Computed values

Crystal & Space group & Method & Result \\
\hline
Cu2WO4 & P-1 & hybrid DFT (HSE06) & magnetic moment 0.00 μB per atom \\
LiScS2 & R-3m & Boltzmann equation in r2SCAN & ratio of coherence conductivity κ$_c$ to total lattice thermal conductivity κ$_L$ at 300 K (BTE with the r2SCAN functional) 3.66 %; max-to-min anisotropy ratio of the phonon thermal conductivity at 300 K from r²SCAN BTE calculations 2.78; lattice thermal conductivity along the least conductive direction at 300 K (BTE, r2SCAN) 2.45 W/(m·K); average frequency-normalised phonon linewidth at 300 K (Boltzmann transport, r2SCAN) 5.35 %; r2SCAN direction-averaged lattice thermal conductivity κ$_L$ at 300 K 5.4 W/(m·K) \\
NiSnSr & Pnma, No. 62 & DFT (r2SCAN) & bulk modulus B 60 GPa \\
CTaV$_2$ & Cmcm, No. 63 & DFT (r2SCAN) & ρ$_{calc}$ 10.39 g cm⁻³; cohesive energy (E$_{coh}$) 6.67 eV/atom; N(E$_F$) 0.36 per eV per atom \\